Computed values

[DFT (r2SCAN)] MgScCuZn (space group P4/nmm): density of electronic states g(E) within roughly 0.4 eV on either side of the Fermi level = 0.424 states/eV per atom